When Nb2Ge (space group I4/mcm) is calculated with DFT-PBEsol, the density of states within about 0.2 eV of the Fermi level is 0.680 states/eV per atom, the shear modulus (Hill average) is 95.94 GPa, the Young's modulus (Hill average) is 246.9 GPa, the elastic constant C11 is 309.2 GPa, the elastic constant C12 is 139.1 GPa and the elastic constant C13 is 140.8 GPa.

We ran r2SCAN+SOC on cubic niobium stannide (remark: doubtful: the cells may differ in a second way, such as a distortion that only some of them made, so their differences needn't come from the stated change) and found that its density of states within about 0.2 eV of the Fermi level is 1.379 states/eV per atom.

When Y2Pt3Pd3 (space group Pmmm) (on the lattice of Sc2Pt3Pd3) is calculated with LDA (VWN), the density of states within about 0.2 eV of the Fermi level is 0.691 states/eV per atom.

When ZrCdAl2 (space group P4/mmm) is calculated with HSEsol+SOC, the density of states within about 0.2 eV of the Fermi level is 0.212 states/eV per atom, the mean Fermi velocity is 9.562 10⁵ m/s, the shear modulus (Hill average) is 75.20 GPa, the Young's modulus (Hill average) is 183.4 GPa, the elastic constant C11 is 205.0 GPa and the elastic constant C12 is 69.33 GPa.

We ran DFT-r2SCAN on BaCuTe2 (space group P4/nmm) (+0.5% biaxial strain in the (001) plane) and found that its density of states within about 0.2 eV of the Fermi level is 0.232 states/eV per atom, its energy relative to the unstrained cell is 0.484 meV/atom and its mean in-plane stress, positive in tension is 0.432 GPa.

We ran DFT-HSE06 on Zr3Rh (space group Pm-3n) and found that its density of states within about 0.2 eV of the Fermi level is 0.827 states/eV per atom.

When Sr2RhAl (space group R3m) is calculated with DFT-PBEsol, the density of states within about 0.2 eV of the Fermi level is 0.705 states/eV per atom, the mean Fermi velocity is 3.761 10⁵ m/s, the shear modulus (Hill average) is 8.47 GPa, the Young's modulus (Hill average) is 23.00 GPa, the elastic constant C11 is 59.32 GPa and the elastic constant C12 is 38.82 GPa.

We ran DFT-r2SCAN on InTa3Bi5 (space group P6/mmm) (on the lattice of InTi3Bi5) (remark: doubtful) and found that its density of states within about 0.2 eV of the Fermi level is 0.495 states/eV per atom.

When Mo3Se4 (space group R-3m) is calculated with optB86b-vdW (remark: not the ground state; doubtful: a missing or small moment may come from starting with too little spin, or none), the density of states within about 0.2 eV of the Fermi level is 1.403 states/eV per atom, the spin polarisation near the Fermi level is -2.49 % and the largest spin moment on one atom is 0.378 μB.

When PdNiPtSi2 (space group Pmc2_1) (+1.2% biaxial strain in the (100) plane) is calculated with r2SCAN+SOC, the density of states within about 0.2 eV of the Fermi level is 0.157 states/eV per atom.

We ran HSEsol on D022-MgAl3 (space group I4/mmm) and found that its density of states within about 0.2 eV of the Fermi level is 0.310 states/eV per atom and its mean Fermi velocity is 14.24 10⁵ m/s.

We ran PBEsol+SOC on CaFe2Si2 (space group I4/mmm) (-3% uniaxial strain along [001]) and found that its density of states within about 0.2 eV of the Fermi level is 0.878 states/eV per atom and its largest spin moment on one atom is 0.003 μB.

We ran DFT-r2SCAN on Ni4Re (space group I4/m) and found that its density of states within about 0.2 eV of the Fermi level is 0.643 states/eV per atom.

We ran optB88-vdW on tungsten digermanide (space group I4/mmm) (+2.4% biaxial strain in the (110) plane, other dimensions held) and found that its density of states within about 0.2 eV of the Fermi level is 0.371 states/eV per atom, its mean Fermi velocity is 4.447 10⁵ m/s, its energy relative to the unstrained cell is 20.66 meV/atom and its mean in-plane stress, positive in tension is 7.885 GPa.

We ran DFT (LDA) on ordered Hf0.5Zr0.5 (space group P-6m2) (+3% biaxial strain in the (0001) plane) and found that its density of states within about 0.2 eV of the Fermi level is 0.977 states/eV per atom, its mean Fermi velocity is 2.938 10⁵ m/s, its energy relative to the unstrained cell is 20.49 meV/atom and its mean in-plane stress, positive in tension is 5.126 GPa.

We ran WC on Pd2CoIn (space group P4/mmm) and found that its density of states within about 0.2 eV of the Fermi level is 1.101 states/eV per atom, its mean Fermi velocity is 2.098 10⁵ m/s, its spin polarisation near the Fermi level is -81.06 % and its largest spin moment on one atom is 1.792 μB.

We ran DFT-PBEsol on SrAuGe2 (space group Cmcm) (+1% biaxial strain in the (001) plane) and found that its density of states within about 0.2 eV of the Fermi level is 0.378 states/eV per atom, its energy relative to the unstrained cell is 0.705 meV/atom and its mean in-plane stress, positive in tension is 0.551 GPa.

We ran rev-vdW-DF2 on SnSi6C3 (space group R3m) and found that its density of states within about 0.2 eV of the Fermi level is 0.193 states/eV per atom.

We ran DFT-r2SCAN on NpCo2 (space group Fd-3m) (+0.75% biaxial strain in the (001) plane) and found that its density of states within about 0.2 eV of the Fermi level is 1.595 states/eV per atom, its spin polarisation near the Fermi level is 57.73 % and its largest spin moment on one atom is 3.363 μB. As measured, unstrained NpCo2 (Laves phase, Fd-3m) has an ordered moment of 0.5 μB (polycrystal, for Np, 5 K, field-induced ferromagnetic state above 25 kOe, neutron diffraction).

When Pd3Cu2 (space group R-3m) (on the lattice of Ni3Cu2) is calculated with DFT-HSE06, the density of states within about 0.2 eV of the Fermi level is 0.544 states/eV per atom.

We ran DFT-r2SCAN on NbV5 (space group Cmmm) (-0.5% biaxial strain in the (001) plane) and found that its density of states within about 0.2 eV of the Fermi level is 1.610 states/eV per atom, its energy relative to the unstrained cell is 0.605 meV/atom and its mean in-plane stress, positive in tension is -1.319 GPa.

When plutonium monosulfide (space group Pm-3m) is calculated with vdW-DF2, the density of states within about 0.2 eV of the Fermi level is 1.086 states/eV per atom, the mean Fermi velocity is 1.614 10⁵ m/s, the spin polarisation near the Fermi level is 92.78 %, the shear modulus (Hill average) is 29.06 GPa, the Young's modulus (Hill average) is 76.40 GPa and the elastic constant C11 is 124.7 GPa.

When Ca8Pt (space group Fm-3m) (on the lattice of Ca8Co) is calculated with DFT-PBEsol (remark: doubtful), the density of states within about 0.2 eV of the Fermi level is 0.931 states/eV per atom.

When Bi2RuScO6 (space group P4/mmm) is calculated with DFT (LDA), the density of states within about 0.2 eV of the Fermi level is 0.523 states/eV per atom and the largest spin moment on one atom is 0.000 μB.

We ran MS0 on Sb2Au2Sn (space group P3m1) and found that its density of states within about 0.2 eV of the Fermi level is 0.483 states/eV per atom.

When Sc2FeGa4Sn2 (space group I4/mmm) is calculated with DFT-r2SCAN, the density of states within about 0.2 eV of the Fermi level is 0.239 states/eV per atom, the shear modulus (Hill average) is 35.43 GPa, the Young's modulus (Hill average) is 93.52 GPa, the elastic constant C11 is 167.7 GPa, the elastic constant C12 is 29.76 GPa and the elastic constant C13 is 55.16 GPa.

We ran LAK on V3Pd (space group Pm-3m) and found that its density of states within about 0.2 eV of the Fermi level is 1.558 states/eV per atom and its mean Fermi velocity is 2.711 10⁵ m/s.

When Li8Cu (space group C2/m) (on the lattice of Ag8Cu) is calculated with WC, the density of states within about 0.2 eV of the Fermi level is 0.424 states/eV per atom.

We ran DFT-HSE06 on TaGeW2Si2 (space group Amm2) and found that its density of states within about 0.2 eV of the Fermi level is 0.443 states/eV per atom.

We ran DFT-r2SCAN on V2MoSn (space group Ama2) (-0.75% biaxial strain in the (010) plane) (remark: doubtful: the average over energy may be far from the value at the Fermi level itself, and can even change the other way) and found that its density of states within about 0.2 eV of the Fermi level is 0.510 states/eV per atom.

When Sr3In2Ge4 (space group C2/m) (on the lattice of Ba3In2Ge4) is calculated with DFT-PBEsol, the density of states within about 0.2 eV of the Fermi level is 0.174 states/eV per atom.

When TaCr5 (space group Cmmm) (on the lattice of VCr5) is calculated with HISS, the density of states within about 0.2 eV of the Fermi level is 0.381 states/eV per atom.